Computed values

r2SCAN+SOC gives AlTa3C2 MAX phase (+1.5% uniaxial strain along [0001]) a density of electronic states g(E) within roughly 0.4 eV on either side of the Fermi level of 0.163 states/eV per atom, an elastic strain energy of 3.085 meV/atom and a stress along the uniaxial loading direction (positive for tension) of 5.079 GPa.
PET-MAD-S 1.6 (machine-learned potential) gives IrVHf2O8 in Cmm2 a GH of 98.95 GPa, an isotropic Young's modulus in the Voigt–Reuss–Hill (VRH) scheme of 258.9 GPa, a Hill-averaged Poisson ratio of 0.308, an aggregate compressional wave velocity VP of 6.337 km s⁻¹, a polycrystalline transverse sound velocity of 3.336 km s⁻¹ and a Debye temperature ΘD from the average sound velocity of 494.4 K.